{"formula": "magnesite (MgCO3)", "sg": "R-3c", "xc": "r2SCAN", "mass per unit volume [g/cm³]": 3.02, "decomposition energy ΔEd (compound minus competing phases) [meV/atom]": -150, "atomisation energy per atom [eV per atom]": 5.78, "measured": "density 3.01 g/cm³ (magnesite, at STP), cohesive energy 2725 kJ/mol (standard enthalpy of atomization)"}
{"formula": "Nb6GaTe", "sg": "Pm-3", "xc": "PBEsol", "bulk elastic modulus [GPa]": 182}
{"formula": "beta-Li3TaO4", "sg": "C2/c", "xc": "an independent-particle absorption spectrum (r2SCAN+rVV10, shifted to HSE06's gap)", "double refraction for 589 nm light": 0.036, "589 nm refractive index": 1.94, "calculated energy of the absorption threshold above the fundamental gap [eV]": 0.18}
{"formula": "NaTlAl2Te4", "sg": "I422", "xc": "r2SCAN+rVV10", "minimum optical phonon frequency at q = 0 [cm⁻¹]": 32, "highest optical phonon frequency for q → 0 including the nonanalytic term [cm⁻¹]": 343, "mean wavenumber of the polar vibrational modes [cm⁻¹]": 48}
{"formula": "Rh2PtSn", "sg": "P4/mmm", "xc": "r2SCAN", "magnetic moment per atom [μB per atom]": 0.00}
{"formula": "defect chalcopyrite HgAl2Te4", "xc": "r2SCAN+rVV10", "pressure dependence of the mean index of refraction d⟨n⟩/dP [10⁻³ per GPa]": 23.30, "maximum stress-optic coefficient [per TPa]": 42, "largest longitudinal-mode acousto-optic figure of merit [10⁻¹⁵ s³/kg]": 32.7, "largest Brillouin scattering figure of merit n⁷p²/ρv [10⁻⁹ m² s/kg]": 824.7}
{"formula": "CuC2N3", "sg": "Cmcm", "xc": "r2SCAN+rVV10", "mass per unit volume [g/cm³]": 2.83, "decomposition energy ΔEd (compound minus competing phases) [meV/atom]": 346, "atomisation energy per atom [eV per atom]": 5.33}
{"formula": "ZrBeB", "sg": "P-6m2", "xc": "isotropic Eliashberg theory in r2SCAN", "r2SCAN-based critical temperature within the isotropic Migdal–Eliashberg formalism [K]": 0.8}
{"formula": "CsHfF5", "sg": "P4/mmm", "xc": "r2SCAN, of the electrons alone, at long wavelengths", "index of refraction": 1.412, "optical birefringence": 0.003}
{"formula": "Mo2O6·H2O", "sg": "R3", "xc": "r2SCAN", "average volume per atom [A^3/atom]": 13.5}
{"formula": "AuTlAs2", "sg": "C2/m", "xc": "r2SCAN", "enthalpy of formation [eV per atom]": -0.07}
{"formula": "Heusler MgPd2In", "xc": "r2SCAN", "solar absorptance of a flat surface [%]": 24, "localised surface plasmon Q factor (−ε1/ε2) for 633 nm light": 2.30, "reflectivity at 633 nm [%]": 78, "daylight transmittance at a film thickness of 10 nm [%]": 61}
{"formula": "Nd4Ti3O12", "sg": "R-3", "xc": "r2SCAN", "enthalpy of formation [eV per atom]": -3.59}
{"formula": "K2AgPBr6", "sg": "R-3", "xc": "r2SCAN+rVV10", "magnetic moment per atom [μB per atom]": 0.00}
{"formula": "NiSeO4", "sg": "Cmcm", "xc": "HSE06", "calculated energy gap [eV]": 4.37}
{"formula": "Zr2GaAl5", "sg": "Immm", "xc": "r2SCAN", "magnetic moment per atom [μB per atom]": 0.00}
{"formula": "Ba2ZrNb4O9", "sg": "P4/mmm", "xc": "r2SCAN", "enthalpy of formation [eV per atom]": -2.96}
{"formula": "CaRhIn4", "sg": "Pmma", "xc": "r2SCAN", "magnetic moment per atom [μB per atom]": 0.00}
{"formula": "NbW2HSe6", "sg": "Cm", "xc": "optB86b-vdW", "magnetic moment per atom [μB per atom]": 0.00}
{"formula": "KReO3", "sg": "Pm-3m", "xc": "r2SCAN", "highest magnetic moment on any atom [μ_B]": 0.20, "saturation magnetization [T]": 0.00, "unsigned degree of spin polarisation at EF [%]": 0.0, "ferromagnetic stabilization energy relative to the lowest competing magnetic order [meV per magnetic atom]": -1}
{"formula": "KFeSe2", "sg": "I-42d", "xc": "r2SCAN", "mass per unit volume [g/cm³]": 3.63, "atomisation energy per atom [eV per atom]": 3.50}
{"formula": "ScSbO4", "sg": "Cmmm", "xc": "r2SCAN", "mass per unit volume [g/cm³]": 5.39}
{"formula": "KCuF3", "sg": "P4/mbm", "xc": "r2SCAN", "highest magnetic moment on any atom [μ_B]": 0.73, "saturation magnetization [T]": 0.00, "ferromagnetic stabilization energy relative to the lowest competing magnetic order [meV per magnetic atom]": -52, "measured": "ordered moment 0.45 μB (tetragonal D4h^5, for Cu, 4.2 K)"}
{"formula": "AgZn2GaTe4", "sg": "I-4", "xc": "r2SCAN+rVV10, averaged at 300 K", "avg. mh* [m0]": 0.47}